Calculated properties

* nitrogen–lutetium neutral-atom pair in isolation, pair potential normalized to the Coulomb repulsion of the bare nuclei, lowest electronic state obtained: scalar-relativistic r2SCAN (remark: not checked against measurements) screening function of the repulsive pair potential at 0.2 Å 0.222, screening function of the repulsive pair potential at 0.25 Å 0.168, screening function of the repulsive pair potential at 0.3 Å 0.131, screening function of the repulsive pair potential at 0.35 Å 0.103, screening function of the repulsive pair potential at 0.4 Å 0.0809, screening function of the repulsive pair potential at 0.45 Å 0.0643
* an isolated pair of neutral As and Te atoms, lowest electronic state found, the interaction energy over the bare nuclei's repulsion: scalar-relativistic r2SCAN (remark: not checked against measurements) screening function of the repulsive pair potential at 0.8 Å 0.0165, screening function of the repulsive pair potential at 0.9 Å 0.0114, screening function of the repulsive pair potential at 1 Å 0.00792, screening function of the repulsive pair potential at 1.1 Å 0.00561, screening function of the repulsive pair potential at 1.2 Å 0.00402, screening function of the repulsive pair potential at 1.3 Å 0.00288
* an isolated pair of neutral O and Kr atoms, lowest electronic state found, the interaction energy over the bare nuclei's repulsion: scalar-relativistic r2SCAN (remark: not checked against measurements) screening function of the repulsive pair potential at 1.6 Å 0.000692, screening function of the repulsive pair potential at 1.8 Å 0.000523, screening function of the repulsive pair potential at 2 Å 0.000487, screening function of the repulsive pair potential at 2.2 Å 0.000223, screening function of the repulsive pair potential at 2.4 Å 8.66e-05, screening function of the repulsive pair potential at 2.6 Å 2.16e-05
* calcium–rhenium neutral-atom pair in isolation, pair potential normalized to the Coulomb repulsion of the bare nuclei, lowest electronic state obtained: scalar-relativistic r2SCAN (remark: not checked against measurements; lacks spin-orbit coupling, which matters here) screening function of the repulsive pair potential at 1 Å 0.00641, screening function of the repulsive pair potential at 1.1 Å 0.00443, screening function of the repulsive pair potential at 1.2 Å 0.00307, screening function of the repulsive pair potential at 1.3 Å 0.00209, screening function of the repulsive pair potential at 1.4 Å 0.00139, screening function of the repulsive pair potential at 1.5 Å 0.000897